Calculated properties

Al impurity replacing Hf at the 180° DW on (010) in the polar o-phase (Pca2_1) of Hf0.5Zr0.5O2 (with the tetragonal pattern kept and the polar layers in register, cations ordered in planes that alternate along c, at +1% biaxial strain across the polar axis, charge -1, defect at (0, 0, 0) of the non-polar parent's cell, one defect per 53 Å² of wall, wall moving with oxygen staying in its cation tetrahedron) was studied in PBEsol on r²SCAN+rVV10 geometries (remark: not checked against measurements; the wall slides freely from some places; uncorrected for its images' field, which can attract the wall), where its overall barrier to wall passage through the defect, lower-barrier direction equals 0.533 eV and its overall barrier to wall passage through the defect, higher-barrier direction equals 0.533 eV.
Within r²SCAN on r²SCAN+rVV10 geometries, a vacancy of O at the head-to-tail 90° domain wall on (101) in tetragonal PbTiO3 (q = +2, defect site (0.5, 0.5, 0) in the nonpolar parent cell, 89 Å² of wall per defect) (remark: not checked against measurements; the periodic cell distorts the wall's potential step; uncorrected for its images' field, which can attract the wall; a lower bound) is found to have an overall barrier to wall passage through the defect, lower-barrier direction of 0.217 eV and an overall barrier to wall passage through the defect, higher-barrier direction of 0.483 eV.
Within HSE06 on r²SCAN+rVV10 geometries, La_Hf–V_O complex at the 180° (100) domain wall in orthorhombic Pca2_1 HfO2 (with the tetragonal pattern reversed and the polar layers in register, charge +1, defect at (0, 0, 0) and (0.25, -0.25, -0.25) of the non-polar parent's cell, 3-fold O site, one defect per 51 Å² of wall, wall moving with oxygen crossing the cation plane) (remark: not checked against measurements; the wall slides freely from some places; uncorrected for its images' field, which can attract the wall) is found to have an overall barrier to wall passage through the defect, lower-barrier direction of 1.179 eV and an overall barrier to wall passage through the defect, higher-barrier direction of 1.417 eV.
Within r²SCAN on r²SCAN+rVV10 geometries, Sc substituting for Al paired with an N vacancy at the 180° domain wall on (10-10) in wurtzite AlN (zigzag inversion domain boundary (IDB*), charge state q = +1, defect at fractional coordinates (0.333, 0.667, 0) and (-0.333, 0.333, 0) of the non-polar parent cell, one defect per 93 Å² of wall, planar wall motion) (remark: not checked against measurements; uncorrected for its images' field, which can attract the wall) is found to have an overall barrier to wall passage through the defect, lower-barrier direction of 3.412 eV and an overall barrier to wall passage through the defect, higher-barrier direction of 3.450 eV.
V_O point defect at the 180° DW on (010) in o-Hf0.5Zr0.5O2 (Pca2_1) (with the tetragonal pattern kept and the polar layers in register, cations ordered in planes that alternate along c, at +1% biaxial strain across the polar axis, charge +2, defect at (0.25, 0.75, 0.25) of the non-polar parent's cell, 3-fold O site, one defect per 53 Å² of wall, wall moving with oxygen staying in its cation tetrahedron) was studied in PBEsol on r²SCAN+rVV10 geometries (remark: not checked against measurements; the periodic cell distorts the wall's potential step; the wall slides freely from some places; uncorrected for its images' field, which can attract the wall), where its overall barrier to wall passage through the defect, lower-barrier direction equals 0.664 eV and its overall barrier to wall passage through the defect, higher-barrier direction equals 0.671 eV.
Within PBEsol on r²SCAN+rVV10 geometries, Al in place of Hf at the 180° domain wall on (010) in polar orthorhombic (Pca21) HfO2 (with the tetragonal pattern kept and the polar layers in register, charge -1, defect at (0, 0, 0) of the non-polar parent's cell, one defect per 53 Å² of wall, wall moving with oxygen staying in its cation tetrahedron) (remark: not checked against measurements; the wall slides freely from some places; uncorrected for its images' field, which can attract the wall) is found to have an overall barrier to wall passage through the defect, lower-barrier direction of 0.524 eV and an overall barrier to wall passage through the defect, higher-barrier direction of 0.525 eV.
Within HSE06 on r²SCAN+rVV10 geometries, magnesium replacing gallium paired with oxygen replacing nitrogen at the 180-degree domain wall on (10-10) in wurtzite GaN (zigzag inversion domain boundary (IDB*), charge state q = 0, defect at fractional coordinates (0.333, 0.667, 0) and (-0.333, 0.333, 0) of the non-polar parent cell, one defect per 99 Å² of wall, planar wall motion) (remark: not checked against measurements) is found to have an overall barrier to wall passage through the defect, lower-barrier direction of 3.720 eV, an overall barrier to wall passage through the defect, higher-barrier direction of 3.744 eV and a barrier to domain-wall motion in the defect-free reference, same wall area of 3.425 eV.
Y_Hf–V_O complex at the 180° (010) domain wall in orthorhombic Pca2_1 HfO2 (tetragonal mode preserved across the wall, polar layers in registry, charge state +1, defect pair at (0, 0, 0) and (0.25, -0.25, 0.25) in the nonpolar parent cell, 3-fold coordinated O site, one pair per 53 Å² of wall, wall motion with O remaining inside its cation tetrahedron) was studied in LDA on r²SCAN+rVV10 geometries (remark: not checked against measurements; the wall slides freely from some places; uncorrected for its images' field, which can attract the wall), where its overall barrier to wall passage through the defect, lower-barrier direction equals 0.722 eV and its overall barrier to wall passage through the defect, higher-barrier direction equals 0.908 eV.
Within PBEsol on r²SCAN+rVV10 geometries, Sc in place of Al paired with O in place of N at the 180° domain wall on (11-20) in wurtzite AlN (the armchair inversion boundary, charge +1, defect at (0.333, 0.667, 0) and (-0.333, 0.333, 0) of the non-polar parent's cell, one defect per 107 Å² of wall, wall moving held flat) (remark: not checked against measurements; uncorrected for its images' field, which can attract the wall) is found to have an overall barrier to wall passage through the defect, lower-barrier direction of 2.039 eV and an overall barrier to wall passage through the defect, higher-barrier direction of 2.077 eV.
V_O point defect at the 180° DW on (100) in o-ZrO2 (Pca2_1) (tetragonal mode in phase across the wall, in-register polar layers, 0 charge state, defect position (0.25, 0.75, 0.25) in nonpolar parent cell units, O site of coordination number 3, one defect every 51 Å² of wall, non-crossing wall motion (O within its cation tetrahedron)) was studied in r²SCAN on r²SCAN+rVV10 geometries (remark: not checked against measurements; the wall slides freely from some places; the fixed cell favours places midway through a step; depends on the cell's width), where its overall barrier to wall passage through the defect, lower-barrier direction equals 0.337 eV and its overall barrier to wall passage through the defect, higher-barrier direction equals 0.347 eV.
Within r²SCAN+rVV10, Si_Hf–V_O complex at the 180° (010) domain wall in orthorhombic Pca2_1 Hf0.5Zr0.5O2 (tetragonal pattern preserved, polar layers aligned, layered cation ordering along c, charge state 0, defect at (0, 0, 0) and (0.25, -0.25, 0.25) in the nonpolar parent cell, 3-fold coordinated O site, one defect per 53 Å² of wall area, wall motion with O remaining inside its cation tetrahedron) (remark: not checked against measurements; the defect partly reverses its neighbours; the wall slides freely from some places; only estimated from the clean wall's barrier) is found to have an overall barrier to wall passage through the defect, lower-barrier direction of 1.246 eV and an overall barrier to wall passage through the defect, higher-barrier direction of 1.335 eV.
N in place of O at the head-to-tail 90° domain wall on (011) in polar orthorhombic (Pca21) HfO2 (a twin that exchanges b and c, by the operation (a,c,b), charge -1, defect at (0.25, 0.75, 0.25) of the non-polar parent's cell, O site 3-fold in one domain and 4-fold in the other, one defect per 74 Å² of wall, wall moving with oxygen staying in its cation tetrahedron) was studied in r²SCAN on r²SCAN+rVV10 geometries (remark: not checked against measurements; the periodic cell distorts the wall's potential step; the wall slides freely from some places; uncorrected for its images' field, which can attract the wall), where its overall barrier to wall passage through the defect, lower-barrier direction equals 0.125 eV and its overall barrier to wall passage through the defect, higher-barrier direction equals 0.542 eV.
boron replacing aluminum paired with oxygen replacing nitrogen at the 180-degree domain wall on (11-20) in wurtzite AlN (armchair IDB, pair at (0.333, 0.667, 0) and (-0.333, 0.333, 0) of nonpolar parent cell, total charge +1, DW area 107 Å²/pair, moving DW kept flat) was studied in PBEsol on r²SCAN+rVV10 geometries (remark: not checked against measurements; uncorrected for its images' field, which can attract the wall), where its overall barrier to wall passage through the defect, lower-barrier direction equals 2.546 eV and its overall barrier to wall passage through the defect, higher-barrier direction equals 2.772 eV.
Within LDA on r²SCAN+rVV10 geometries, V_O point defect at the 180° DW on (100) in o-HfO2 (Pca2_1) (with the tetragonal pattern reversed and the polar layers in register, charge +2, defect at (0.25, 0.25, 0.25) of the non-polar parent's cell, 4-fold O site, one defect per 51 Å² of wall, wall moving with oxygen crossing the cation plane) (remark: not checked against measurements; the wall slides freely from some places; uncorrected for its images' field, which can attract the wall) is found to have an overall barrier to wall passage through the defect, lower-barrier direction of 0.423 eV and an overall barrier to wall passage through the defect, higher-barrier direction of 0.425 eV.
Within r²SCAN+rVV10, Mg in place of Ti paired with a vacancy of O at the head-to-tail 90° domain wall on (101) in tetragonal PbTiO3 (charge 0, defect at (0.5, 0.5, 0.5) and (0.5, 0.5, 0) of the non-polar parent's cell, one defect per 89 Å² of wall) (remark: not checked against measurements; a lower bound) is found to have an overall barrier to wall passage through the defect, lower-barrier direction of 0.368 eV, an overall barrier to wall passage through the defect, higher-barrier direction of 0.478 eV and a barrier to domain-wall motion in the defect-free reference, same wall area of 0.043 eV.
Within HSE06 on r²SCAN+rVV10 geometries, Al in place of Zr paired with a vacancy of O at the 180° domain wall on (010) in polar orthorhombic (Pca21) ZrO2 (with the tetragonal pattern kept and the polar layers in register, charge +1, defect at (0, 0, 0) and (-0.25, -0.25, 0.25) of the non-polar parent's cell, 3-fold O site, one defect per 54 Å² of wall, wall moving with oxygen staying in its cation tetrahedron) (remark: not checked against measurements; the wall slides freely from some places; uncorrected for its images' field, which can attract the wall) is found to have an overall barrier to wall passage through the defect, lower-barrier direction of 1.079 eV and an overall barrier to wall passage through the defect, higher-barrier direction of 1.182 eV.
Y_Hf–V_O complex at the 180° (010) domain wall in orthorhombic Pca2_1 Hf0.5Zr0.5O2 (Pbca-like wall with tetragonal mode reversed and polar layers in registry, layered cation order along c, q = +1, defect pair at (0, 0, 0) and (-0.25, -0.25, -0.25) in the nonpolar parent cell, 3-fold coordinated O site, one pair per 53 Å² of wall, wall motion with O passing through the cation plane) was studied in r²SCAN on r²SCAN+rVV10 geometries (remark: not checked against measurements; a lower path may be missing; a well on the path isn't counted; uncorrected for its images' field, which can attract the wall), where its overall barrier to wall passage through the defect, lower-barrier direction equals 0.887 eV and its overall barrier to wall passage through the defect, higher-barrier direction equals 1.584 eV.